Simulation summary

With PBEsol+U, we obtain for ordered Zn$_{0.5}$Cd$_{0.5}$O (P4/mmm, tetragonal) (uniaxial ε_[001] = +3.6%, ε$_{⊥}$ = 0) (remark: without LO-TO splitting) a top zone-centre optical mode of 436 cm⁻¹.
With PET-OMat-S+D3(BJ) (machine-learned potential), we obtain for ordered Ba$_{0.5}$Ca$_{0.5}$I$_{0.25}$Br$_{1.75}$ (Cm, monoclinic) (at the lattice parameters of Sr$_{2}$Ca$_{2}$IBr$_{7}$) (remark: without LO-TO splitting) a top zone-centre optical mode of 215 cm⁻¹.
With r2SCAN+D3(BJ), we obtain for CH$_{2}$ClF (P2$_{1}$, monoclinic) (remark: without LO-TO splitting) a top zone-centre optical mode of 3201 cm⁻¹.
With rev-vdW-DF2, we obtain for L12 Pt$_{3}$Ag (Pm-3m, cubic) (remark: without LO-TO splitting) a top zone-centre optical mode of 203 cm⁻¹.